Simulation summary

formula	space group	theory	result
alpha-Sr2Cu(BO3)2	-	r²SCAN shifted to the HSE06 gap	principal index of refraction at λ = 589 nm with vibration direction 27° from c 1.72; refractive index for 589 nm light polarised at an angle of 54° to the a-axis 1.74; index of refraction for b-polarized light (589 nm) 1.80
Ba3CaPdO6	R-3c, No. 167	r²SCAN shifted to the HSE06 gap	no(589 nm) 2.21; real part of the refractive index for E ∥ c at 589 nm 2.29
SrFeTeO6	P-31c, No. 163	r²SCAN+U shifted to the HSE06 gap	no(589 nm) 2.00; real part of the refractive index for E ∥ c at 589 nm 1.99
CsK4GaO4	Pbca, No. 61	r²SCAN shifted to the HSE06 gap	real part of the refractive index for E ∥ a at 589 nm 1.74; index of refraction for b-polarized light (589 nm) 1.73; real part of the refractive index for E ∥ c at 589 nm 1.74
MoF5	C2/m, No. 12	r²SCAN+U+rVV10 shifted to the HSE06 gap	refractive index for 589 nm light polarised at an angle of 26° to the a-axis 1.71; index of refraction for b-polarized light (589 nm) 1.71; principal index of refraction at λ = 589 nm with vibration direction 35° from c 1.81
BiRuTe	P21/c	r²SCAN shifted to the HSE06 gap	principal index of refraction at λ = 589 nm with vibration direction 44° from c 4.49; index of refraction for b-polarized light (589 nm) 4.92; refractive index for 589 nm light polarised at an angle of 20° to the a-axis 5.85
Cs5TcO4F2	Amm2, No. 38	r²SCAN+rVV10 shifted to the HSE06 gap	real part of the refractive index for E ∥ a at 589 nm 1.76; index of refraction for b-polarized light (589 nm) 1.75; real part of the refractive index for E ∥ c at 589 nm 1.76
SbSiTe3	R-3, No. 148	r²SCAN+rVV10 shifted to the HSE06 gap	no(589 nm) 4.59; real part of the refractive index for E ∥ c at 589 nm 4.79
NaTlTeCl6	P-31c, No. 163	r²SCAN+rVV10 shifted to the HSE06 gap	no(589 nm) 2.17; real part of the refractive index for E ∥ c at 589 nm 2.19
LiCm(CN2)2	P21/m, No. 11	r²SCAN shifted to the HSE06 gap	index of refraction for b-polarized light (589 nm) 1.89; refractive index for 589 nm light polarised at an angle of 33° to the a-axis 2.14; principal index of refraction at λ = 589 nm with vibration direction 44° from c 2.37
Ba3Zr2VO9	C2/m	r²SCAN+U shifted to the HSE06 gap	principal index of refraction at λ = 589 nm with vibration direction 36° from c 2.14; index of refraction for b-polarized light (589 nm) 2.14; refractive index for 589 nm light polarised at an angle of 37° to the a-axis 2.20
RaGd2F8	C2/m	r²SCAN shifted to the HSE06 gap	principal index of refraction at λ = 589 nm with vibration direction 36° from c 1.55; refractive index for 589 nm light polarised at an angle of 27° to the a-axis 1.56; index of refraction for b-polarized light (589 nm) 1.57
TlSeO4	R-3, No. 148	r²SCAN shifted to the HSE06 gap	no(589 nm) 1.92; real part of the refractive index for E ∥ c at 589 nm 1.95
PrPtF7	P21/c, No. 14	r²SCAN shifted to the HSE06 gap	index of refraction for b-polarized light (589 nm) 1.62; refractive index at 589 nm approximately along c* 1.62; refractive index for 589 nm light polarised at an angle of 3° to the a-axis 1.63
La2Te2S	Ibam	r²SCAN+rVV10 shifted to the HSE06 gap	real part of the refractive index for E ∥ a at 589 nm 3.03; index of refraction for b-polarized light (589 nm) 3.43; real part of the refractive index for E ∥ c at 589 nm 3.16
KCu2MoBr8	P-1	r²SCAN+U+rVV10 shifted to the HSE06 gap	index of refraction at 24° to the b-axis for a wavelength of 589 nm 1.79; refractive index for 589 nm light polarised at an angle of 26° to the a-axis 1.99; principal index of refraction at λ = 589 nm with vibration direction 42° from c 2.44
K2TcF6	P-3m1	r²SCAN shifted to the HSE06 gap	no(589 nm) 1.56; real part of the refractive index for E ∥ c at 589 nm 1.54
Y3VO6	R-3	r²SCAN+U shifted to the HSE06 gap	no(589 nm) 1.96; real part of the refractive index for E ∥ c at 589 nm 1.94
PbZn2F6	P-31m	r²SCAN shifted to the HSE06 gap+SOC	no(589 nm) 1.65; real part of the refractive index for E ∥ c at 589 nm 1.66
Rb4TeSe	P4/mmm, No. 123	r²SCAN+rVV10 shifted to the HSE06 gap	no(589 nm) 1.95; real part of the refractive index for E ∥ c at 589 nm 1.96
Tl2H2Te	R-3m	r²SCAN shifted to the HSE06 gap+SOC	no(589 nm) 3.87; real part of the refractive index for E ∥ c at 589 nm 3.52
ScHfV2O6	P1	r²SCAN+U shifted to the HSE06 gap	principal index of refraction at λ = 589 nm with vibration direction 42° from c 1.96; refractive index for 589 nm light polarised at an angle of 43° to the a-axis 2.00; refractive index for 589 nm light polarised perpendicular to (010) 2.14
Ag3CuS2	I41/a, No. 88	r²SCAN shifted to the HSE06 gap	no(589 nm) 3.39; real part of the refractive index for E ∥ c at 589 nm 3.18
KAgFe2Br8	P-3, No. 147	r²SCAN+U+rVV10 shifted to the HSE06 gap	no(589 nm) 2.30; real part of the refractive index for E ∥ c at 589 nm 2.23